Computed values

1. Al2O3 (amorphous, bare surface), surface Al atom (bonded to 4 O, and to O of the adsorbate; 2.4 Å below the adsorbate-free surface's top heavy atom) beside intact adsorbed H2O, coverage 0.90 × 10¹⁴ cm⁻²: PBEsol ΔSCF on r2SCAN+rVV10 geometries (remark: one small patch, and a learned potential made the glass; its calibration, in a metal, may not carry over; at best metastable, as a reacted form is lower) Al 2p3/2 core-electron binding energy (CEBE) from the adsorbate-free substrate's vacuum level on a scale anchored to one measured line 80.12 eV